First-principles data

* Zr3AlC2 MAX phase in P6_3/mmc, #194, C-site Si (Si_C), 1 of 16 replaced: MS-PBEl density of states within about 0.4 eV of the Fermi level 0.286 states/eV per atom
* In3La2YGa3 in Amm2, #38: BEEF-vdW formation energy -0.5 eV per atom
* Y3Ir2Pd in Cmmm, #65: DFT (PBEsol) density of states within about 0.4 eV of the Fermi level 0.458 states/eV per atom
* Ag2CO3 in P-6, B substituting for C (site 1 of 3), 1 in 6: r²SCAN+D3(BJ)-ATM (remark: doubtful: it includes the strain energy of another functional's geometry) substitution energy -2.1 eV
* CrB-type nickel monoboride, Ni-site Al (Al_Ni), 1 of 12 replaced: hybrid DFT (HSE06) density of states within about 0.4 eV of the Fermi level 0.243 states/eV per atom
* La2Cu3GaGe4 in P-4m2, #115, Ge-site Pb (Pb_Ge) (site 1 of 3), 1 of 16 replaced: DFT (r2SCAN) substitution energy 0.9 eV
* WGe2 in I4/mmm, (101) surface, 6.1 Å film: PET-OMAD-S (machine-learned potential) surface energy 1.8 J/m²
* Hf2Ti2VSe10 in C2/m: rVV10 volume 24 Å³ per atom
* CaLaCuSe2Te in Cmcm, neutral Ca vacancy, 36-atom cell, from the pure elements: DFT-LDA (remark: doubtful: it includes the strain energy of another functional's geometry) formation energy 4.7 eV
* Rb2LiCrBr6 in P-3m1, #164, Rb-site Ba (Ba_Rb), 1 of 6 replaced: HLE17 net spin moment of the cell 10 μB, largest spin moment on one atom 3.577 μB
* LaScAl2 in P4/mmm, (110) surface, 5.0 Å film: DFT-LDA (remark: doubtful: it includes the strain energy of another functional's geometry) surface energy 1.2 J/m²
* tristrontium diarsenide (Sr3As2) in Immm, #71: r²SCAN+rVV10 formation energy -1.2 eV per atom; vs experiment: Sr3As2 (phase not stated): formation enthalpy -147.3 kcal/mol (298 K)